DFT results

monoclinic ZrO2, Ta_Zr-N_O complex, charge -1, spin 1/2, on the O site with 4 Zr at a mean 2.21 Å, about C1 symmetry, nucleus: O with 3 Zr at 2.15 to 2.28 Å and 1 Ta at 2.26 Å, 2.26 Å from the atom with the most spin / hybrid DFT (HSE06) / isotropic ¹⁷O HFCC 0.47 MHz / ¹⁷O anisotropic HFCC A_aniso (A∥ = A_iso + 2A_aniso) -3.14 MHz / ¹⁷O quadrupole coupling constant 0.82 MHz / EFG asymmetry parameter η 0.61 / net spin within the atom's Voronoi cell 0.029 electrons / p-orbital spin population in the atom's PAW sphere 0.006 electrons